Crystal & Space group & Method & Spin splitting between the valence band edges [eV] & Fully spin-polarised energy range at the bottom of the conduction band [eV] \\
\hline
BaNi2F8 & C2 & r2SCAN+U & 0.60 & 1.45 \\
Na6VBr8 & Fm-3m & r2SCAN+U+rVV10 & 1.63 & 0.47 \\
Ag1 Li3 Pu2 S6 & #12 & r2SCAN & 0.37 & 1.37 \\
Br6 Pu1 Tl2 & #14 & r2SCAN+U & 0.14 & 1.21 \\
Na2Co(SO4)2·4H2O & #14 & r2SCAN+U & 0.24 & 1.26 \\
miguelromeroite (Mn5(HAsO4)2(AsO4)2·4H2O) & - & r2SCAN+U & 0.35 & 0.08 \\
F6 Fe1 V1 & #148 & r2SCAN+U & 2.65 & 1.89 \\
Co3 F4 O2 & #12 & r2SCAN+U & 0.13 & 0.87 \\
CsScPuBr6 & P312 & r2SCAN+U & 3.65 & 0.39 \\
F12 H3 O2 Pd2 & #2 & r2SCAN+rVV10 & 0.01 & 0.80 \\
Cs1 Li1 Np1 Se3 & #63 & r2SCAN+rVV10 & 0.43 & 0.95 \\
Cs2Fe(SO4)2·6H2O & P21/c & r2SCAN+U & 1.48 & 0.09 \\